DFT results

crystal; space group; method; remark; result
Br3 Cl1 Cs1 Cu2 Tl1; P1, triclinic; DFT-r2SCAN; -; average nearest-neighbor distance for bromine atoms 2.256 angstrom
Cu1 Rh1 Te4; P2/m, monoclinic; DFT-PBEsol; -; "electronic density of states near the Fermi level (within about 0.4 eV) 0.421 states/eV per atom; largest normal-mode wavenumber at the simulation cell's Brillouin-zone center 215.1 cm⁻¹"
Cd1 Cl6 Rh1 Tl1; P312, trigonal; PET-OMAD-S (machine-learned potential); without LO-TO splitting; highest optical phonon frequency at Γ 313 cm⁻¹
Br2 Ca1 Pb1 Te1; P2/m, monoclinic; DFT (LDA); doubtful: it includes the strain energy of another functional's geometry; energy of mixing ΔE_mix (reference states: Pb2TeBr2 and Ca2TeBr2, both in space group R-3m) -3.059 meV atom⁻¹